Compound, Space group, System, Method, Remark, Result
ordered Ta0.5Nb0.5Ir5, "C2/m, monoclinic", -, PET-MAD-S 1.6 (machine-learned potential), -, atomic volume 14.7 Å³/atom
Al4InBAs6, "Cm, monoclinic", -, r²SCAN+rVV10, -, electron band mass 0.15 m_e
Ga3Sc2YN6, "Cm, monoclinic", -, r²SCAN, doubtful: it includes the strain energy of another functional's geometry, E_f -1.07 eV atom⁻¹
ZnTl2F4, "I4/mmm, tetragonal", "(001) biaxial strain, ε = -2%", HSE06, -, computed Eg 4.79 eV
SnSi3CGe3, P3m1, -, GFN1-xTB (tight binding), -, bulk elastic modulus 85 GPa
Ni5HfAs, "P4/mmm, tetragonal", -, PBEsol, -, atomic volume 12.7 Å³/atom
ordered Hg0.4Cd0.6S0.6Se0.4, "Imm2, orthorhombic", -, MACE-MPA-0 (machine-learned potential), -, arithmetic mean of the Voigt and Reuss shear moduli 14.00 GPa; Young's modulus (Voigt–Reuss–Hill average) 38.04 GPa; Hill-averaged Poisson ratio 0.358; polycrystalline longitudinal sound velocity 3.292 km s⁻¹; polycrystalline shear wave velocity 1.547 km s⁻¹; Debye temperature ΘD from the average sound velocity 170.4 K
AuAgIr8, "P2/m, monoclinic", -, PBEsol, -, average DOS within approximately ±0.2 eV of the Fermi level 0.901 states/eV per atom; arithmetic mean of the Voigt and Reuss shear moduli 144.3 GPa; Young's modulus (Voigt–Reuss–Hill average) 375.4 GPa; Hill-averaged Poisson ratio 0.300; polycrystalline longitudinal sound velocity 4.901 km s⁻¹; polycrystalline shear wave velocity 2.618 km s⁻¹